## Nb2O5 in non-crystalline form, reaction Nb-O + H2 → Nb-H + H-O of one molecule with one Nb-O bond, at one Nb–O–Nb bridge of 99° chosen for a low-energy transition state and product, scissile bond 1.88 Å, 5 O around the attacked Nb, 2 Nb around the leaving O
rev-vdW-DF2 on r2SCAN+rVV10 geometries results
remark: not checked against measurements; a learned potential made the glass; the search is unsure in glasses with a metal
energy of the pre-reaction complex relative to the gas-phase molecule and the bare glass: 0.58 eV

## elementary step CCCHCHCC* + * → CCHCHCC* + C* on Rh(100)
harmonic transition-state theory on rev-vdW-DF2 results
remark: this method missed its lab check on barriers
log10(kf/s⁻¹) at 200 °C: 0.1
log10(kf/s⁻¹) at 300 °C: 2.5
log10(kf/s⁻¹) at 400 °C: 4.2
log10 of the site-normalized backward rate constant in s⁻¹ at unit coverages, 300 °C: -0.1

## AlSb (F-43m) with Si on 6.25% of the Al sites (1.1×10²¹ cm⁻³), periodic array of neutral dopants, at the undoped r2SCAN+rVV10 lattice, no spin-orbit coupling
DFT-r2SCAN results
remark: not checked against measurements; its carriers are neither clearly free nor bound; the conduction band edge is ill-defined
ΔEC on doping, lowest sublevel of the split edge: -0.205 eV
spectral weight of the lowest level of the split conduction band edge: 54 %
shift with doping of the next-to-lowest level of the split conduction band minimum (CBM): 0.064 eV
spectral weight of the second-lowest level of the split conduction band edge: 43 %

## am-HfO2 with a surface OH concentration of 6.7 per nm², Al atom (in CH4AlO; bonded to O and C, and to 2 O of the surface) of the adsorbed product of the step O-AlMe2* + H2O → O-AlMe(OH)* + CH4 (earlier: AlMe3 monomer binds at O-H and loses Me as CH4), adsorbed at a surface density of 0.84 × 10¹⁴ per cm²
HSE06 ΔSCF on r2SCAN+rVV10 geometries results
remark: not checked against measurements; one small patch, and a learned potential made the glass; the product may have lower forms
XPS chemical shift of Al 2p3/2 with respect to Al bound to 3 C in gaseous trimethylaluminium: -1.03 eV

## Si(100) slab with N surface coverage of 13.5 atoms per square nanometre, built from the bare p(2×2) surface with buckled dimers, reaction 1/2 N2(g) → N(surface), in-plane supercell area: 1.18 nm2
rev-vdW-DF2//r2SCAN+rVV10 results
remark: r2SCAN+rVV10 missed its lab check on metals; a rebuilt layer, which a real surface needn't reach
mean reaction energy between zero coverage and this coverage: -1.52 eV
mean reaction energy between 10.2 nm⁻² and this coverage: -1.94 eV

## O_i near the a-HfO2/a-InGaZnO4 interface, 0.8 Å into the amorphous InGaZnO4 from interface 2, bonded to 1 Hf + 1 In + 1 O at charge +1, bonded to 1 Ga + 2 Hf at charge -2
DFT-HSE06 results
remark: one site in one model; one charge is only metastable; the glass itself may hold the carrier; includes a wider rearrangement of the stack; not converged with the cell's size; this method missed its lab check; includes rebonding
mass-weighted displacement ΔQ between charge states 0 and -2: 37.3 amu^½ Å

## first transition state in the aqueous cleavage of the Si-C bond of Si(OH)3-CH3 (a cluster model of a low-k organosilicate) by F⁻, 1 further explicit water, etchant at 1 mol/L, associative path; at this point: Si-F forms
ωB97M-V/SMD//B3LYP-D4 results
Si-C Wiberg bond order (bond to the leaving group): 0.77
IAO partial charge of the central Si: 1.82 e
IAO charge on the leaving C: -0.93 e
Si-F Wiberg bond order (forming bond): 0.22

## mixed H/Br-terminated Ge(100)-(2×1), made from the one-H-per-dimer-atom surface by replacing 4.7 H per nm² with Br, removal of one surface atom as GeBr4(g), in-plane supercell area: 1.28 nm2
r2SCAN+rVV10 results
remark: not checked against measurements; an upper bound
removal energy of the most easily removed site found, with surface species providing any ligands: 5.11 eV

## single adsorbed silver atom on (110)-oriented copper strained 3% in biaxial tension
r2SCAN+rVV10 results
ΔEex (exchange with a surface atom): 0.128 eV

## RuO2 (space group P42/mnm), B trapped at a vacancy of O, B next to 4 O, including the vacancy's formation, B taken from α-rhombohedral B, removed O referred to the pure element
r2SCAN+rVV10 on rescaled r2SCAN geometries results
remark: not checked against measurements; run without spin, though r2SCAN would give the crystal moments
solution energy E_sol excluding zero-point energy: 2.00 eV

## nitrided SiO2 layer on (11-20)-oriented 4H-SiC, interstitial H (charge +1; 3.3 Å into the 4H-SiC from the interface; nearest its centre are H at 0.0 Å, C at 1.1 Å and Si at 1.8 Å) in a stack
PBEsol on HSE06 geometries results
remark: atoms' shifts narrowly missed their lab check; one small model of the interface
defect-induced C 1s core-level binding-energy shift without final-state effects, for an individual atom 1.1 Å from the defect centre: 1.55 eV
defect-induced Si 2p core-level binding-energy shift without final-state effects, for an individual atom 1.8 Å from the defect centre: 1.09 eV
defect-induced Si 2p core-level binding-energy shift without final-state effects, for an individual atom 2.0 Å from the defect centre: 0.77 eV
defect-induced C 1s core-level binding-energy shift without final-state effects, for an individual atom 2.0 Å from the defect centre: 0.70 eV
defect-induced Si 2p core-level binding-energy shift without final-state effects, for an individual atom 2.1 Å from the defect centre: 0.67 eV
defect-induced C 1s core-level binding-energy shift without final-state effects, for an individual atom 2.3 Å from the defect centre: 0.57 eV

## Si0.5Ge0.5(100)-(2×1):F (one F per dimer atom), etch step H(g) → H (on the site's neighbour Si), with the surface's Si-Si parted (the first reaction of H• near the Ge-Si back bond of (*Ge)(*Si)(*SiF)GeF), near the site: one Si that starts bonded to Si at 2.34, Si at 2.37, Si at 2.37 and Ge at 2.40 Å, 1.22 nm² cell
HSE06-D3(BJ)//r2SCAN+rVV10 with a ωB97M-V cluster correction results
remark: not checked against measurements; one random arrangement of the alloy
reaction energy from separated reactants to product: -0.99 eV

## copper dialuminide (CuAl2) (space group I4/mcm), isolated 3.11 nm thick (110) slab, 29 atomic layers, Al termination on both faces, as-cut d12 = 1.35 Å to the subsurface Al layer, ordered N overlayer on the top face, coverage 4.9 atoms nm⁻², T = 300 K, I ∥ [001], atomic-sphere projection
DFT-r2SCAN results
fraction of the ballistic conductance carried by surface states (more than 75% of their weight within 5 Å of the surface): 1 %

## tetragonal (P42/nmc) ZrO2 co-doped with 6.25 at.% Zn and 6.25 at.% Mo (cation basis), zero stress, one Zr28Zn2Mo2O64 special quasirandom structure (SQS)
DFT-HSE06 results
remark: not checked against measurements; the tetragonal cell is distorted, and is tetragonal only on average; the cell is held, and may deform if free
average high-frequency dielectric constant ε∞: 4.73

## magnesium interstitial in amorphous HfO2, charge q = +2, average of all cells
DFT-r2SCAN results
remark: not checked against measurements; a learned potential made the glass; a lower path may be missing
ΔE‡ for 10 Å migration from the lowest-energy site: 2.83 eV

## amorphous Ga-Zn oxide (Ga:Zn = 2:1), O atom (bonded to 3 Ga; 2.42 Å from the defect) at an O vacancy (charge 0; the missing O was bonded to 3 Ga; nearest metals Ga at 1.4 Å, Ga at 1.9 Å, Ga at 2.7 Å, Zn at 3.2 Å and Ga at 3.5 Å)
HSE06 on r2SCAN geometries results
remark: such values missed their lab check; a learned potential made the glass
¹⁷O NMR quadrupolar coupling parameter C_Q: 5.26 MHz

## non-crystalline In–Ga–Zn oxide with [In]:[Ga]:[Zn] = 1:2:1, O atom (bonded to 1 In and 2 Ga at 1.86 to 2.21 Å), defect-free, melt-quenched sample 6
DFT-r2SCAN results
remark: such values missed their lab check; a learned potential made the glass
¹⁷O NMR quadrupolar coupling parameter C_Q: 4.47 MHz
quadrupolar asymmetry: 0.33

## reaction Ir(EtCp)(cod)* + O* → Ir(cyclo[C(CH2CH2)CHCHCHCH])(cod)* + OH* on Ir(100), cod: 1,5-cyclooctadiene
RPBE//rev-vdW-DF2 results
remark: this method puts whole depositions too far uphill; an adsorbate's ring lies on the surface, and has nearly left its metal
reaction energy with each species adsorbed separately: -1.98 eV

## HZO (HfZrO4) (space group Pc), substitutional Ta on the Hf site adjacent to substitutional Al on the Hf site, ordered phase of the alloy, minimum-energy defect configuration at each q
DFT-HSE06 results
remark: not checked against measurements
trap level Et − Ev (0/-1): 4.96 eV
pressure dependence of the (0/-1) level above EV, d(ET − EV)/dP: 16 meV/GPa
pressure coefficient of the (0/-1) transition level relative to the conduction band, as depth below the CBM: -5 meV/GPa

## chlorine incorporated in place of oxygen in an amorphous oxide of In, Ga and Zn in the atomic ratio 3:2:1, averaged across sites
HSE06 (relaxed in HSE06) results
remark: a learned potential made the glass; not checked against measurements; some of the neutral vacancies are shallow in r2SCAN, and may ionise in a larger cell
Fermi level, counted upwards from the conduction band minimum, at which the ion takes two electrons and parts into a neutral O vacancy and a distant ion (charge +1): 0.63 eV

## GaSb (space group F-43m), in compression along [100], other stresses relaxed
DFT-r2SCAN results
transverse strain perpendicular to the loading direction and to [010] at 12% compressive strain: 4.4 %
transverse strain perpendicular to the loading direction and to [010] at 14% compressive strain: 5.4 %
transverse strain perpendicular to the loading direction and to [010] at 16% compressive strain: 6.3 %
transverse strain perpendicular to the loading direction and to [010] at 18% compressive strain: 7.3 %
transverse strain perpendicular to the loading direction and to [010] at 20% compressive strain: 8.3 %

## gaseous n-C3F7, name: heptafluoropropyl radical
G0W0@ωB97X-D3(BJ)//ωB97X-D3(BJ) results
remark: not checked against measurements
vertical ionization energy from occupied level 19 (counted from the HOMO, degenerate levels as one): 39.2 eV
vertical ionization energy from occupied level 21 (counted from the HOMO, degenerate levels as one): 40.8 eV

## the transition state of the gas-phase protolysis Ir(Me-amd)(CO)2 + HCl → IrCl(CO)2 + HMe-amd, singlet path; HMe-amd: N,N'-dimethylacetamidine, Me-amd: N,N'-dimethylacetamidinate
ωB97X-D3(BJ) results
interatomic distance R(Ir-N) of the cleaving bond: 2.09 Å
Mayer bond index of the breaking Ir···N bond: 0.90
interatomic distance R(H-Cl) of the cleaving bond: 1.75 Å
Mayer bond index of the breaking H···Cl bond: 0.43
length of the forming Ir–Cl bond: 3.15 Å
MBO(Ir···Cl) for the bond being formed: 0.20

## amorphous InGaZnO4 surface model (OH coverage = 6.9 nm⁻²), band of the bend of OH bonded to In and Zn (the higher in wavenumber of 2 such; one mode per cell) at the reacting site after the step O-H* + O-SiH2(NEt2)* → (O)2SiH2* + HNEt2 (earlier: SiH2(NEt2)2 binds at O-H and loses NEt2 as HNEt2), slab model with a cell area of 1.2 nm²
DFT-PBEsol results
remark: not checked against measurements; one small patch, and a learned potential made the glass; the product may have lower forms; rough, from few k-points
IIR per cell (in-plane, x + y): 98 km/mol